Calculated properties

Q: What does r2SCAN+SOC give for IrKSe2 (#166)?
A: The harmonic mean of the directional hole effective masses is 0.928 mₑ.